DFT results

[GGA-PBEsol] (11-20)-oriented rhombohedral Pb3CdSnS5 surface in R3m, No. 160, 4.1 Å slab: surface energy σ = 0.22 J/m2
[GGA-PBEsol] monoclinic Ta2NbW3C6 in Cm, No. 8, Mo incorporated on the W sublattice (Mo(W)) (site 2 of 3), 1-in-6 replacement: D(E) averaged from about 0.4 eV below to about 0.4 eV above E_F = 0.510 states/eV per atom
[PET-OMat-S+D3(BJ) (machine-learned potential)] CsLaTe2 in R-3m: lowest optical phonon frequency at Γ (imaginary shown as negative) = 51.86 1/cm
[HSE06+D3] monoclinic Zr2Sn3S7Se3 in Cm, No. 8, freestanding sheet, thickness 1 layer: calculated direct band gap = 1.978 eV
[HSE] tetragonal La2PdCu3Ge4 in P-4m2, No. 115, neutral Cu vacancy (V(Cu)) (5-fold site), simulation box of 30 atoms: D(E) averaged from about 0.4 eV below to about 0.4 eV above E_F = 0.362 states/eV per atom
[GGA-PBEsol] (100)-oriented orthorhombic Au5Ag surface in Cmmm, No. 65, 12.4 Å slab: surface energy σ = 1.18 J/m2
[r²SCAN] orthorhombic Ca4Cu3Al in Pmm2, No. 25, Pt incorporated on the Cu sublattice (Pt(Cu)) (site 1 of 3), 1-in-12 replacement: lattice parameter a = 4.177 Å, unit-cell parameter b = 4.329 Å, c-axis length = 10.96 Å, ⟨d_NN⟩ (dopant site, 2-fold coordination) = 2.570 Å, change in cell volume per atom = -0.331 %
[r²SCAN] tetragonal Sr3Au2Sn in P4/mmm, No. 123: lowest optical phonon frequency at Γ (imaginary shown as negative) = 43.37 1/cm
[r2SCAN+D3(BJ)-ATM] trigonal Ca2Pd6Sn in P-3, No. 147, neutral Ca-on-Pd antisite defect (Ca(Pd)), 27 atoms per supercell, pure elements as reference: formation energy = 0.17 eV
[r2SCAN+rVV10] (11-20)-oriented trigonal Co2AgAl surface in P3m1, No. 156, 6.7 Å slab: net spin moment = 0.93 μB/atom
[r2SCAN+D3(BJ)-ATM] monoclinic ScVO4 in C2/c, No. 15, In incorporated on the vanadium sublattice (In(V)), 1-in-4 replacement: net spin magnetization integrated over the cell = 2 μB, largest local magnetic moment (spin contribution) = 0.641 μB
[LDA] monoclinic PtPdSe4 in C2/m, No. 12, freestanding sheet, 2-layer: cleaving energy = 0.64 J/m2